Crystal  Space group  Theory  Result
Ni5Cu3Zn3  P1, no. 1  r2SCAN  average partial charge on nickel by Bader partitioning -0.13 e; average partial charge on copper by Bader partitioning -0.04 e; average partial charge on zinc by Bader partitioning 0.25 e
W2MoSe6  P3m1, no. 156  r2SCAN+rVV10  average partial charge on tungsten by Bader partitioning 1.17 e; average partial charge on molybdenum by Bader partitioning 1.06 e; average partial charge on selenium by Bader partitioning -0.57 e